First-principles data

| Compound | Space group | measured | Method | Result |
|---|---|---|---|---|
| C6H14Cl2Na2O9S2 | C2/c, monoclinic | - | DFT-HSE06 | computed lowest direct bandgap 6.68 eV; computed E_gap with SO coupling 6.66 eV |
| K2CaCoF6 | P2/m, monoclinic | - | DFT-HSE06 | computed lowest direct bandgap 5.18 eV |
| InTaCl6 | R-3m, rhombohedral | - | DFT-HSE06 | computed lowest direct bandgap 3.12 eV; computed E_gap with SO coupling 3.02 eV; computed lowest direct bandgap including spin-orbit interaction 3.07 eV |
| C15H10Cl2N2O2 | P-1, triclinic | - | r2SCAN+rVV10 | computed lowest direct bandgap 2.11 eV |
| In2ZrBr4Cl2 | C2/m, monoclinic | - | DFT-HSE06 | computed lowest direct bandgap 3.11 eV; computed E_gap with SO coupling 2.82 eV |
| CuAs2O6 | C2/c, monoclinic | - | DFT-r2SCAN | computed lowest direct bandgap 1.03 eV |
| Ca2FeReO6 | P21/c | band gap 0.05 eV (monoclinic double perovskite, approximate, below 150 K, photoelectron spectroscopy) | DFT-HSE06 | computed lowest direct bandgap 1.02 eV |
| K2CeYSe4 | P2/m, monoclinic | - | DFT-HSE06 | computed lowest direct bandgap 2.84 eV |